compound & symmetry & system & theory & remark & result & experiment \\
\hline
Tl2Pb2Cu2GeSiO8 & P-1 & - & r²SCAN+U & - & bulk modulus 19 GPa & - \\
α-MoSi₂ & No. 139 & - & DFT (r2SCAN) & without scattering by electrons; metallic, and in good metals electrons carry most of the heat; the lattice part leaves out scattering by electrons, so may be too high & electronic thermal conductivity by Wiedemann Franz at 300 K 50.00 W/(m K); lattice thermal conductivity along a at 300 K by the Boltzmann equation in r2SCAN 36.24 W/(m K); lattice thermal conductivity along b at 300 K by the Boltzmann equation in r2SCAN 36.24 W/(m K); lattice thermal conductivity along c at 300 K by the Boltzmann equation in r2SCAN 46.34 W/(m K); mean lattice thermal conductivity with one isotope of each element at 300 K by the Boltzmann equation in r2SCAN 53.83 W/(m K); lattice thermal conductivity in its best direction at 300 K by the Boltzmann equation in r2SCAN 46.34 W/(m K) & thermal conductivity = 58.9 W/(m K) (C11b) \\
Sc₂ZrAs₂Se & No. 71 & spin-orbit: if heavy & phonons alone in r²SCAN, at 300 K & - & phonon-limited resistivity at 300 K 27.24 μΩ cm; mean free path of electrons at 300 K in r2SCAN, with any correction for spin-orbit coupling 5.5 nm & - \\
Y₃AgCuAuTe₆ & No. 156 & - & hybrid DFT (HSE06) & - & volume 31.1 Å³ per atom & - \\